{"compound": "alpha-Al2O3", "space_group": "R-3c", "system": "interstitial Ag, in the lowest form on its migration path", "method": "HSE06", "remark": "a rival form or path lies close; not checked against measurements", "lowest principal value of the elastic dipole (positive if it expands the crystal) (charge +1, Fermi level at the valence band top) [eV]": 26.8, "middle principal value of the elastic dipole (positive if it expands the crystal) (charge +1, Fermi level at the valence band top) [eV]": 30.5, "highest principal value of the elastic dipole (positive if it expands the crystal) (charge +1, Fermi level at the valence band top) [eV]": 49.6}